Within RPBE ΔSCF on r2SCAN+rVV10 geometries, a C atom (bonded to H and 2 O) of intact adsorbed HCOOH on Ru(0001) surface with a 1/4 ML p(2×2) oxygen adlayer in hcp hollow sites (coverage 0.99 per nm²) is found to have a C 1s BE (vs. E_F, one-point calibration to experiment) of 287.28 eV.

Within HSE06 ΔSCF on r2SCAN+rVV10 geometries, a C atom (bonded to 3 H and Al) of intact adsorbed AlMeCl2 on amorphous SiO2 with 4.1 OH per nm² (coverage 0.69 per nm²) (remark: its lab check passed, but had no case like this; one small patch, and a learned potential made the glass; the surface is metastable, as it has a lower form) is found to have a binding energy E_b of the carbon 1s level with respect to the vacuum level of the surface without adsorbates (calibrated to one measured line) of 289.09 eV.